Computed values

When the CH2CC(O)O/Ir(100) adsorption system is calculated with rev-vdW-DF2, the nearest-neighbour C_ads–Ir_surf distance is 2.05 Å, the nearest-neighbour O_ads–Ir_surf distance is 2.10 Å, the longest carbon-hydrogen bond length in the adsorbate is 1.10 Å, the maximum C-C bond length within the adsorbate is 1.50 Å and the longest carbon-oxygen bond length in the adsorbate is 1.40 Å.